Computed values

## Ca1 Pd1 Sb1 in P-6m2
r2SCAN meta-GGA results
spectral reflectance R(λ) at 450 nm: 52 %
spectral reflectance R(λ) at 550 nm: 46 %
spectral reflectance R(λ) at 633 nm: 31 %
spectral reflectance R(λ) at 650 nm: 28 %

## K1 Na11 in P6/mmm
r2SCAN meta-GGA results
spectral reflectance R(λ) at 450 nm: 94 %
spectral reflectance R(λ) at 550 nm: 96 %
spectral reflectance R(λ) at 633 nm: 96 %
spectral reflectance R(λ) at 650 nm: 96 %